Computed values

Calculations on [Zn(C<sub>7</sub>H<sub>4</sub>O<sub>3</sub>)(H<sub>2</sub>O)<sub>4</sub>] in water (octahedral, singlet, ligand bound by 1 carboxyl O and 1 phenolic O; ligand, in any protonation state: salicylate) with B3LYP-D4/C-PCM with no outer waters yield a bond length Zn–O(phenolic) of 1.988 angstrom, a length of the bond between Zn and the carboxyl O of the ligand of 2.014 angstrom, a shortest Zn–O<sub>w</sub> bond distance of 2.168 angstrom and a longest Zn–OH2 bond length of 2.208 angstrom.